| crystal | symmetry | system | functional | remark | surface energy γ [J/m²] |
|---|---|---|---|---|---|
| YbMn2Ge2 | I4/mmm | (100) surface, 7.8 Å film | HISS | doubtful: it includes the strain energy of another functional's geometry | 1.28 |
| orthorhombic V$_2$Ni$_3$ | Cmcm | (001) surface plane, film thickness 4.1 Å | r2SCAN | doubtful: it includes the strain energy of another functional's geometry | 2.40 |
| Nb2MoNi | P4/mmm | (110) surface, 4.5 Å film | r2SCAN+rVV10 | - | 2.54 |
| BaGeAs | P-6m2 | (11-20) surface, 18.3 Å film | HSE06 | doubtful: it includes the strain energy of another functional's geometry | 0.05 |